Calculations on (dimethylamino)trimethylsilane adsorbed on amorphous SiO2 with 4.1 OH per nm² (1.45 nm² cell, gas at 10 Pa) with transition-state theory on ωB97M-V//r²SCAN+rVV10 (remark: not checked against measurements; one patch of a glass that a learned potential made; the slab has a lower form) yield a log10 of the equilibrium fractional coverage by the intact molecule, ignoring reactions (250 °C) of -4.8.

With transition-state theory on rev-vdW-DF2//r²SCAN+rVV10, we obtain for butylsilane adsorbed on amorphous Si3N4 with 4.3×10¹⁴ cm⁻² NH2 and 4.3×10¹⁴ cm⁻² NH (1.16 nm² cell, gas at 10 Pa) (remark: not checked against measurements; one patch of a glass that a learned potential made; the slab has a lower form) a log10 of the equilibrium fractional coverage by the intact molecule, ignoring reactions (250 °C) of -8.3.